DFT results

| compound | space group | functional | result |
|---|---|---|---|
| EuCu(SeO3)2 | C2/c | r2SCAN+U | electrons per atom (filled shells, Se 4p) 2.1; band centre from the Fermi level (filled shells, Se 4p) -6.91 eV; electrons per atom (filled shells, O 2p) 4.7; band centre from the Fermi level (filled shells, O 2p) -4.73 eV |
| Ti6NiZn5 | Immm | DFT (r2SCAN) | mean Bader basin volume (Ti) 11.8 Å³; mean Bader basin volume (Ni) 18.6 Å³; mean Bader basin volume (Zn) 18.3 Å³ |
| YNi4Cu | P-6m2 | DFT (r2SCAN) | mean Bader basin volume (Y) 14.2 Å³; mean Bader basin volume (Ni) 13.5 Å³; mean Bader basin volume (Cu) 12.6 Å³ |
| CaIrB | P-6m2 | DFT (r2SCAN) | mean Bader basin volume (Ca) 13.3 Å³; mean Bader basin volume (Ir) 26.5 Å³; mean Bader basin volume (B) 10.5 Å³ |
| TiMoTe3F | P3m1 | hybrid DFT (HSE06) | sizes of the largest moments within atomic spheres (Ti) 0.81 μB; sizes of the largest moments within atomic spheres (Te) 0.16 μB |
| V2WMo2 | C2/m | DFT (r2SCAN) | field gradient Vzz (W) -2.13 ×10²¹ V/m²; field gradient's asymmetry (W) 0.90 |
| La2ZnGa4Al3 | P-4m2 | DFT (r2SCAN) | interband ε2 (3 eV) 20; interband ε2 (5 eV) 6.6 |
| Mg8PtBi2 | C2/m | DFT (r2SCAN) | interband ε2 (3 eV) 13; interband ε2 (5 eV) 3.9 |
| Ca3AuGa3Ge2 | P-62m | DFT (r2SCAN) | unscreened plasma energy of free electrons 3.08 eV; least unscreened plasma energy over polarisations 2.97 eV; lowest plasmon 14.00 eV; sunlight absorbed by an opaque piece 43 %; daylight through a 10 nm film 14 %; width of hyperbolic range 0.00 eV |
| ZrNbCr4 | F-43m | DFT (r2SCAN) | bulk modulus 216 GPa |
| La6S5 | C2/m | r2SCAN+rVV10 | width of hyperbolic range 0.00 eV; mean interband ε2 from 800 to 2500 nm 30 |
| C4H12F6N2Si | C2/c | r2SCAN+rVV10 | energy of formation -1.16 eV per atom |